1. FeSi in Pnma: r2SCAN density 5.79 g cm⁻³, energy relative to competing phases 99 meV/atom, cohesive energy Ec 4.84 eV/atom, electronic density of states at the Fermi level N(EF) 0.50 per eV per atom; vs experiment: FeSi (ε (cubic), P213): density = 6.2 g/cm³ (300 K)
2. Mn₈Pt₇B in I4/mmm: r2SCAN density 13.13 g cm⁻³, cohesive energy Ec 5.00 eV/atom, electronic density of states at the Fermi level N(EF) 0.229 per eV per atom
3. Na₂Sr₃CaZn₅Si₅ in R3m: r²SCAN+rVV10 density 3.80 g cm⁻³, cohesive energy Ec 3.08 eV/atom, electronic density of states at the Fermi level N(EF) 0.182 per eV per atom
4. CaLaGe₃ in Cmcm: r2SCAN density 5.40 g cm⁻³, energy relative to competing phases 46 meV/atom, cohesive energy Ec 4.25 eV/atom, electronic density of states at the Fermi level N(EF) 0.37 per eV per atom